First-principles data

compound	case	theory	remark	result
aminated monoclinic HfO₂(001) (bridging NH₂: 3.8 nm⁻², bridging OH: 3.8 nm⁻²)	Mo atom (in ClMoO2; bonded to 2 O and Cl, and to N and O of the surface) of the adsorbed product of the step N-H* + MoO2Cl2 → N-MoO2Cl* + HCl, areal coverage of 0.95 per square nanometer	PBEsol ΔSCF on r²SCAN+rVV10 geometries	not checked against measurements; the surface is metastable, as it has a lower form; the product may have lower forms; less sure, as electrons probably drifted into a level that the hole pulls down; less sure for a transition metal in a compound	chemical shift of the molybdenum 3d5/2 binding energy relative to Mo with 2 O and 2 Cl neighbours in MoO₂Cl₂ vapour -3.16 eV
O(2×2)/Ru(0001) surface with hcp-site O at 1/4 ML coverage	Mo atom (bonded to 4 N, and to O and Ru of the surface) of intact adsorbed Mo(NtBu)2(NMe2)2, areal coverage of 0.57 per square nanometer	r²SCAN ΔSCF on r²SCAN+rVV10 geometries	not checked against measurements; less sure for a transition metal in a compound	core-level Mo 3d5/2 binding-energy shift (relative to Mo bonded to 4 N in gaseous Mo(NtBu)2(NMe2)2, after adding the adsorbate-free surface's work function) -0.59 eV; initial-state part of the Mo 3d5/2 shift (relative to Mo bonded to 4 N in gaseous Mo(NtBu)2(NMe2)2, after adding the adsorbate-free surface's work function) 2.40 eV; final-state (screening) part of the Mo 3d5/2 shift (relative to Mo bonded to 4 N in gaseous Mo(NtBu)2(NMe2)2, after adding the adsorbate-free surface's work function) -2.99 eV